rhombohedral LaCuO2(11-20)/rhombohedral lithium tantalate (11-20) heterostructure by r²SCAN+rVV10 with HSE06 band edges => hole barrier from LaCuO2 into LiTaO3 2.10 eV, electron barrier from LiTaO3 into LaCuO2 0.67 eV
cubic thorium monotelluride (110) covered by cubic trimolybdenum silicide (110) by r²SCAN+rVV10 => work of separation W_sep 3.09 J/m^2, minimum atom–atom distance between film and substrate 2.74 Å, ΔΦ (Mo3Si relative to ThTe) 1.54 eV
tetragonal hafnium germanate (112) covered by orthorhombic tungsten ditelluride (001) by r²SCAN+rVV10 (remark: this method failed a lab check: work of separation) => work of separation W_sep 0.45 J/m^2
Si0.0625Ge0.84375Sn0.09375/Zn0.5625Cd0.4375S0.6875Se0.3125 heterojunction on Ge(110) by HSE06 + spin-orbit coupling (remark: this method failed a lab check: barrier for electrons) => electron barrier from Si0.0625Ge0.84375Sn0.09375 into Zn0.5625Cd0.4375S0.6875Se0.3125 -0.090 eV
cubic TmTl(110) covered by cubic titanium carbide (100) by r²SCAN+rVV10 => work of separation W_sep 2.24 J/m^2, minimum atom–atom distance between film and substrate 2.34 Å, ΔΦ (TiC relative to TmTl) 0.71 eV
monoclinic niobium diarsenide (10-1)/cubic rubidium hexachloroplatinate (111) Schottky contact by r²SCAN+rVV10 with HSE06 band edges (remark: this method failed a lab check: a barrier's change between two metals on one substrate) => n-type barrier height 0.64 eV, p-type barrier height 2.37 eV
cubic rubidium hexachloroplatinate (111) covered by hexagonal vanadium aluminum carbide (0001) by r²SCAN+rVV10 (remark: this method failed a lab check: work of separation) => work of separation W_sep 1.85 J/m^2
Pd2Ga/AlGaSb2(110) contact by r²SCAN => specific interface energy γ_i 0.48 J/m^2
YSn3 on AlN(000-1) by r²SCAN with HSE06 band edges (remark: this method failed its lab check) => n-type barrier height 1.92 eV, p-type barrier height 3.69 eV
1L zirconium nitride chloride on a palladium(111) electrode by r²SCAN+rVV10 => unrelaxed interfacial cleavage energy 0.521 J/m^2, monolayer–substrate separation 2.721 Å, contact work function 5.328 eV, vacuum level shift on adding the 2D layer -0.578 eV
cubic calcium pyrotantalate (100)/silica(001) [P41212] heterostructure by r²SCAN+rVV10 with HSE06 band edges => hole barrier from Ca2Ta2O7 into SiO2 3.13 eV, electron barrier from SiO2 into Ca2Ta2O7 -0.71 eV
Ni(001) on SrF2(111) (fluorite structure) by r²SCAN+rVV10 (remark: this method failed a lab check: a work of adhesion's change between two substrates) => work of separation W_sep 0.65 J/m^2, effective work of adhesion min(W_sep, 2γ_metal) 0.65 J/m^2, wetting angle θ 141 degrees
tantalum(110) bonded to Al-terminated 211 MAX-structured Ti2AlN(0001) by r²SCAN+rVV10 => work of separation W_sep 4.07 J/m^2, effective work of adhesion min(W_sep, 2γ_metal) 4.07 J/m^2, wetting angle θ 65 degrees, equilibrium interfacial distance d_0 2.24 Å
cubic yttrium oxide (110) covered by cubic hafnium dodecaboride (110) by r²SCAN+rVV10 (remark: this method failed a lab check: work of separation) => work of separation W_sep 2.65 J/m^2
1L zirconium diselenide on a magnesium(0001) electrode by r²SCAN+rVV10 with HSE06 band edges (remark: this method failed a lab check: a barrier's change between two contacts, against spectra) => n-type barrier height 0.243 eV, p-type barrier height 0.80 eV
cubic indium antimonide (110)/tetragonal InGaSb2(100) [zincblende (110)] heterostructure, lattice match 3 by HSE (remark: this method missed its lab check) => hole barrier from InSb into InGaSb2 -0.05 eV, electron barrier from InGaSb2 into InSb -0.08 eV
P4/nmm Ba2OTe(001) on Pnma SrCO3(101) by r²SCAN+rVV10 with HSE06 band edges => hole barrier from Ba2OTe into SrCO3 2.86 eV, electron barrier from SrCO3 into Ba2OTe -1.12 eV
ZrOs2/6H-SiC(0001) contact by r²SCAN => specific interface energy γ_i 1.16 J/m^2
P6/mmm AlB2(0001) on Fm-3m Li2Te(111) by r²SCAN+rVV10 (remark: this method failed a lab check: work of separation) => work of separation W_sep 0.54 J/m^2
cubic nickel monoaluminide (110) covered by cubic magnesium oxide (100) by r²SCAN+rVV10 (remark: an idealized interface; this method failed its lab check) => inverse areal capacitance of the interface with ions held fixed 0.5 m²/F, excess equivalent oxide thickness Δt_eq at fixed ionic positions 0.2 Å
platinum ditelluride/Mo0.75W0.25S2 bilayer by HSE06 with r²SCAN's spin-orbit shift => calculated band gap E_g of Mo0.75W0.25S2 2.064 eV, calculated band gap E_g of PtTe2 0.646 eV
TaIr/cadmium selenide (10-10) contact by r²SCAN with HSE06 band edges (remark: this method failed its lab check) => n-type barrier height -0.09 eV, p-type barrier height 1.51 eV
cubic barium zirconate (100) covered by tetragonal Ba2ZrO4(001) by r²SCAN+rVV10 => work of separation W_sep 2.78 J/m^2, minimum atom–atom distance between film and substrate 2.09 Å, interfacial dipole shift -1.58 eV
titanium disilicide (001) [Fddd] covered by cubic LaCd(111) by r²SCAN+rVV10 => work of separation W_sep 2.23 J/m^2, minimum atom–atom distance between film and substrate 2.69 Å, ΔΦ (LaCd relative to TiSi2) -1.12 eV
tetragonal Zr2Ni(211)/tetragonal zinc antimonate (100) Schottky contact by r²SCAN+rVV10 with HSE06 band edges (remark: this method failed a lab check: a barrier's change between two metals on one substrate) => n-type barrier height -0.45 eV, p-type barrier height 3.26 eV
tetragonal InGaP2(100) [zincblende (110)]/tetragonal silver aluminum selenide (110) heterostructure, lattice match 2 by HSE (remark: this method missed its lab check) => hole barrier from InGaP2 into AgAlSe2 0.79 eV, electron barrier from AgAlSe2 into InGaP2 0.28 eV
S substituting for Si at the CoSi2(001)/Si(001) interface with a half monolayer of Co, 0.84×10¹⁴ cm⁻² by r²SCAN (remark: another sort of site lies lower; the contact is strongly strained; an idealized interface; this method failed its lab check) => segregation energy from bulk Si -1.52 eV, impurity segregation energy (interface minus bulk CoSi2) -0.89 eV
Im-3m Cr(100) on I41/amd Mo2N(001) by r²SCAN+rVV10 => work of separation W_sep 4.71 J/m^2, minimum atom–atom distance between film and substrate 1.94 Å, ΔΦ (Cr relative to Mo2N) 0.08 eV
cubic hafnium oxide (110) covered by orthorhombic titanium digermanide (111) by r²SCAN+rVV10 => minimum atom–atom distance between film and substrate 1.98 Å, interfacial dipole shift 1.54 eV
bilayer VI2 by r²SCAN+rVV10 (remark: this method failed a lab check: normal stiffness) => perpendicular interlayer spring constant per unit area (k_⊥) 35.6 GPa/nm
a-HfO2 covered by Nb3Cu by r²SCAN (remark: a learned potential made the glass) => vacuum work function of the separated metal slab 3.892 eV, work of separation with slabs frozen at the interface geometry 2.710 J/m^2
Cl as an interstitial at the interface of Al0.25Ga0.75N on GaN(0001), 2.85×10¹⁴ per cm² by HSE (remark: a nearly equal site gives another shift) => impurity segregation energy (interface minus bulk GaN) -0.08 eV, impurity segregation energy (interface minus bulk Al0.25Ga0.75N) -0.07 eV, energy change on moving the impurity from the interior of GaN to the interior of Al0.25Ga0.75N -0.01 eV, change in band lineup (Al0.25Ga0.75N minus GaN) 1.15 eV